HSE06 ΔSCF on r²SCAN geometries gives a Ga atom (with a share of the trapped electrons; neighbours O at 1.88, 1.97 and 1.99 Å; nearest metal Ga at 2.67 Å; 1.55 Å from the defect) at an O vacancy (charge 0; the missing O was bonded to 3 Ga; nearest metals Ga at 1.5 Å, Ga at 1.6 Å, Ga at 2.2 Å, Ga at 3.4 Å and Ga at 3.5 Å) in Ga2O3 (amorphous) (remark: not checked against measurements; a learned potential made the glass) a Ga 2p binding energy relative to the average for gallium in the defect-free film of -0.67 eV.
r²SCAN ΔSCF gives a Ga atom (neighbours O at 1.83, 1.86, 1.87, 2.04 and 2.06 Å; nearest metal Ga at 2.82 Å) in amorphous InGaZnO4 (defect-free, quenched sample 3) (remark: not checked against measurements; a learned potential made the glass) a Ga 2p binding energy relative to the average for gallium in the defect-free film of -0.24 eV.
HSE06 ΔSCF on r²SCAN geometries gives a Ga atom (neighbours O at 1.81, 1.82 and 1.87 Å; H at 1.65 Å; nearest metal Ga at 2.81 Å; 1.65 Å from the defect) at an O vacancy holding one H (charge +1; as H on metal; the missing O was bonded to 3 Ga; nearest metals Ga at 1.7 Å, Ga at 2.0 Å, Ga at 2.2 Å, Ga at 3.5 Å and Ga at 3.5 Å) in amorphous In-Ga-Zn oxide (In:Ga:Zn = 1:3:2) (remark: not checked against measurements; a learned potential made the glass; without the cell's charged background, about 0.2 eV higher per unit of positive charge) a Ga 2p binding energy relative to the average for gallium in the defect-free film of 0.25 eV.